Computed values

## InP (F-43m), recoiling P atom, bonded to 4 In, 144-atom cell at 0 K, kicked about 3° off [111], 68° from pointing at a bonded neighbour, on a line that passes 2.2 Å from the In atom 4.4 Å ahead, one trajectory after a recoil of 9.09 eV
r2SCAN molecular dynamics results
number of surviving In vacancies: 0.00
number of surviving P vacancies: 1
number of surviving interstitials, off-site atoms and antisites: 3
number of replacement atoms (excluding antisites): 0.00
final PKA displacement: 3.1 angstrom